DFT (PBE) gives Ti2HfSnS8 in C222 an avg. distance from Hf to its 6 NNs of 2.519 Å. DFT (PBEsol) predicts that Hf2SiGeO8 in P-1 has an avg. distance from Hf to its 6 NNs of 2.063 Å. DFT (PBEsol) gives HfSnSi2O8 in Imm2 an avg. distance from Hf to its 6 NNs of 2.042 Å. DFT (PBE) gives ZrHfTi2O8 in P-1 an avg. distance from Hf to its 6 NNs of 2.085 Å. PBE+D3(BJ) gives Hf3SSe5 in Cm an avg. distance from Hf to its 6 NNs of 2.648 Å. r2SCAN+D3(BJ) gives Hf3S2Se2Te2 in C2 an avg. distance from Hf to its 6 NNs of 2.698 Å. DFT (PBE) gives hafnium zirconate in P21/c an avg. distance from Hf to its 6 NNs of 2.099 Å. DFT (PBEsol) predicts that WHf2TiO8 in C222 has an avg. distance from Hf to its 6 NNs of 2.063 Å.